Simulation summary

gold cluster containing 2 atoms on alpha-cristobalite SiO₂(101), single silanol density 4.9 per nm², unreacted with the surface / DFT-PBEsol (remark: the same calculation in r2SCAN+rVV10 missed its lab check; may include a change of the surface itself; the flat form isn't level) / energy of the heaped or upright form less the flat-lying form -0.31 eV
Cu_3 on NH-terminated TiN(111), NH filling every site of the next N layer, unreacted with the surface / r2SCAN+rVV10 (remark: this method missed its lab check; a lower flat form between the capping groups may have been missed; an idealized termination) / energy of the heaped or upright form less the flat-lying form -2.01 eV
4-atom Pt cluster on a single sheet of h-BN, unreacted with the surface / HSE06+D3(BJ)//r2SCAN+rVV10 (remark: the same calculation in r2SCAN+rVV10 missed its lab check; a much lower form may have been missed; the flat form may be barely stable, or a saddle) / energy of the heaped or upright form less the flat-lying form -2.23 eV
cluster of 6 Ta atoms on freestanding single-layer MoS₂ with one S vacancy per 16 top-layer S sites, unreacted with the surface / rev-vdW-DF2 (remark: the same calculation in r2SCAN+rVV10 missed its lab check; rests on an intact structure that is metastable against reacting with the surface; the flat form isn't level) / energy of the heaped or upright form less the flat-lying form -1.87 eV